First-principles data

wurtzite GaN, W in an interstitial position, charge +1, spin 1/2, about Cs symmetry, nucleus: Ga with 4 N at 1.88 to 1.96 Å, 3.51 Å from the atom with the most spin by HSE06 (remark: the isotropic part lacks core polarization) -> smallest-magnitude principal value of the ⁶⁹Ga hyperfine tensor 53.3 MHz, ⁶⁹Ga principal hyperfine coupling constant (second largest in magnitude) 53.5 MHz, principal value of A(⁶⁹Ga) with the greatest magnitude 61.6 MHz